Crystal, Space group, System, Theory, Remark, Result
α-Al2O3, R-3c, "C_Al-La_Al, q = 0, point group C1", RPBE at r2SCAN's lattice, -, average distance between the defect C atom and 2 neighboring O atoms 1.343 Å
monoclinic ZrO2, P21/c, "C on O's site next to Ti on Zr's site, charge +4, at a 3-fold site of O, C1 symmetry", r²SCAN, the structure may be metastable in r2SCAN, average distance between the defect C atom and 2 neighboring O atoms 1.281 Å; total spin magnetic moment 0 μB